Calculated properties

With HSE06, we obtain for the (100) surface of CaB2C2 (I4/mcm) (8.0 Å film) a valence band maximum below the vacuum level of 5.42 eV.
With N12-SX, we obtain for a sheet of Bi2S2Se (R-3m) (1 layer) a valence band maximum below the vacuum level of 6.77 eV.